PBE predicts that SrGa2As2 [R-3m] has a volume of 25.2 Å³ per atom.
r²SCAN predicts that hexagonal ScMnSi [P-62m, No. 189] has a density of 4.30 g/cm³, an energy above competing phases of 15 meV/atom, a cohesive energy of 4.64 eV/atom and a states at Fermi level of 0.71 per eV per atom. When it is measured, the density is 4.44 g/cm³ (Fe2P type, X-ray density, X-ray diffraction).
G0W0@HSE06 predicts that orthorhombic KLuZnSe3 [Cmcm, No. 63] has a least direct gap by G0W0 from HSE06 of 3.97 eV and an excess of the least direct gap over the band gap by G0W0 from HSE06 of 0.00 eV.
r²SCAN gives tetragonal Eu2MgSi2 [P4/mbm, No. 127] a density of 5.23 g/cm³, an energy above competing phases of 52 meV/atom, a cohesive energy of 3.61 eV/atom and a states at Fermi level of 0.81 per eV per atom.